DFT results

SrLaZnSbO₆ (P1̄, No. 2) was studied in r²SCAN, where its formation enthalpy equals -2.56 eV/atom.

Mg₇Zn₂As₂Te₆ (P3̄m1, No. 164) was studied in r2SCAN+rVV10, where its formation enthalpy equals -0.83 eV/atom.

Within B3LYP, Li5Ge2BO8 (P1) is found to have a formation enthalpy of -2.24 eV/atom.

Sc₄Hf₄SnC₆ (P2/m, No. 10) was studied in r²SCAN, where its formation enthalpy equals -0.89 eV/atom.